Simulation summary

compound & symmetry & theory & result \\
\hline
rhombohedral Cd1 O8 Pb1 Se2 & R-3 & DFT-r2SCAN & mean Bader charge on lead atoms 1.55 e; mean Bader charge on cadmium atoms 1.46 e; mean Bader charge on selenium atoms 2.93 e; mean Bader charge on oxygen atoms -1.11 e \\
monoclinic K2 Li2 S4 U1 & C2/m & DFT-r2SCAN & mean Bader charge on potassium atoms 0.83 e; mean Bader charge on lithium atoms 0.87 e; mean Bader charge on uranium atoms 2.10 e; mean Bader charge on sulfur atoms -1.37 e \\
monoclinic Cd1 La2 O6 Pt1 & P2_1/c & DFT-r2SCAN & mean Bader charge on lanthanum atoms 2.16 e; mean Bader charge on cadmium atoms 1.30 e; mean Bader charge on platinum atoms 1.55 e; mean Bader charge on oxygen atoms -1.20 e \\
monoclinic O6 Sr2 Ta1 Y1 & C2/m & DFT-r2SCAN & mean Bader charge on strontium atoms 1.62 e; mean Bader charge on yttrium atoms 2.21 e; mean Bader charge on tantalum atoms 3.01 e; mean Bader charge on oxygen atoms -1.41 e \\
MgCu4Zn2 & I4/mmm & DFT-r2SCAN & mean Bader charge on magnesium atoms 1.60 e; mean Bader charge on copper atoms -0.44 e; mean Bader charge on zinc atoms 0.07 e \\
Ca2CrO3(PO4) & Cm & r2SCAN+U & mean Bader charge on calcium atoms 1.66 e; mean Bader charge on chromium atoms 2.15 e; mean Bader charge on phosphorus atoms 3.88 e; mean Bader charge on oxygen atoms -1.33 e \\
Cs3YTh2S6 & C2/m & r2SCAN+rVV10 & mean Bader charge on cesium atoms 0.73 e; mean Bader charge on yttrium atoms 1.92 e; mean Bader charge on thorium atoms 2.19 e; mean Bader charge on sulfur atoms -1.41 e \\
orthorhombic Hg2Zn2O2(SO4)2·H2O & Pbcm & DFT-r2SCAN & mean Bader charge on mercury atoms 1.10 e; mean Bader charge on zinc atoms 1.46 e; mean Bader charge on hydrogen atoms 0.65 e; mean Bader charge on sulfur atoms 4.09 e; mean Bader charge on oxygen atoms -1.33 e \\
orthorhombic Ir1 Ti1 Zn2 & Pmmn & DFT-r2SCAN & mean Bader charge on titanium atoms 1.46 e; mean Bader charge on iridium atoms -1.55 e; mean Bader charge on zinc atoms 0.04 e \\
triclinic C24H26N8 & P-1 & r2SCAN+rVV10 & mean Bader charge on carbon atoms 0.28 e; mean Bader charge on hydrogen atoms 0.05 e; mean Bader charge on nitrogen atoms -0.98 e \\
orthorhombic Ga1 Pt5 Sc2 & Pbam & DFT-r2SCAN & mean Bader charge on scandium atoms 1.71 e; mean Bader charge on platinum atoms -0.81 e; mean Bader charge on gallium atoms 0.63 e \\
orthorhombic Nb5 Te1 & Cmmm & DFT-r2SCAN & mean Bader charge on niobium atoms 0.22 e; mean Bader charge on tellurium atoms -1.08 e \\